DFT results

PBEsol ΔSCF on HSE06 geometries run on a-Al2O3/a-InGaZn4O7 stack, Zn atom (bonded to 3 O at 1.97 to 2.11 Å and 1 N at 2.05 Å; bonded to the added N; 0.4 Å into the amorphous InGaZn4O7 from the interface) at an O vacancy with 2 N in place of 2 O beside it (charge +3; spin moment 1 μB; 0.8 Å into the amorphous Al2O3 from the interface) in a stack (remark: atoms' shifts narrowly missed their lab check; one small model of the interface; includes a wider rearrangement of the stack; atoms move off their sites) finished: zinc 2p chemical shift excluding final-state screening, referred to the average photoemission line inside the amorphous InGaZn4O7 film without the defect = 1.12 eV, ΔBE(Zn 2p), final-state component, w.r.t. avg. BE inside defect-free a-InGaZn4O7 = -0.15 eV